Computed values

Formula; Space group; Functional; Result
K2NaPaO4; P2/m; r²SCAN; "potassium 3p occupation number per atom 5.9; potassium 3p band centre (filled states only, valence band top at zero) -12.72 eV; protactinium 6d occupation number per atom 1.7; protactinium 6d band centre (filled states only, valence band top at zero) -2.61 eV; protactinium 5f occupation number per atom 1.5; protactinium 5f band centre (filled states only, valence band top at zero) -1.36 eV"
MgMnSb₂S₄Br₂; C2/m; r²SCAN+rVV10; "manganese 3d occupation number per atom 5.3; manganese 3d band centre (filled states only, valence band top at zero) -2.68 eV; antimony 5s occupation number per atom 1.9; antimony 5s band centre (filled states only, valence band top at zero) -8.32 eV; antimony 5p occupation number per atom 2.3; sulfur 3p occupation number per atom 4.8"